DFT results

crystal & space group & case & method & result \\
\hline
MgCd3Te4 & Cm & (010) surface, 6.9 Å film & PET-MAD-S 1.6 (machine-learned potential) & surface energy 0.30 J/m² \\
orthorhombic Sc2S2Se & No. 71 & Y_Sc defect, substituted fraction x = 1/18 & DFT-PBEsol & calculated largest spacing between adjacent energy levels near the Fermi level 1.072 eV; calculated energy gap between occupied and unoccupied states 1.072 eV \\